Computed values

formula, symmetry, functional, result
Ga2 Lu1 Ni4, "P42/mnm, no. 136", r2SCAN, crystallographic density D_x 9.57 g cm⁻³; energy relative to the most stable decomposition products 63 meV atom⁻¹; E_coh 4.53 eV atom⁻¹; total DOS at the Fermi energy 0.52 per eV per atom
Ba1 Na4 O3, "C2/m, no. 12", r2SCAN, crystallographic density D_x 3.55 g cm⁻³; energy relative to the most stable decomposition products 36 meV atom⁻¹; E_coh 3.53 eV atom⁻¹